Simulation summary

When P4Se4Br3Cl (Cm, #8) is calculated with rVV10, the K0 is 22 GPa.
We ran MACE-MPA-0 (machine-learned potential) on RbK3In4Pb2Sn2 (I4mm, #107) and found that its K0 is 16 GPa.
When Sr2AlAsO6 (Fm-3m) is calculated with DFT (PBEsol), the K0 is 179 GPa.
We ran HSE06 hybrid DFT on Mo8SiGe3 (P422, #89) and found that its K0 is 243 GPa.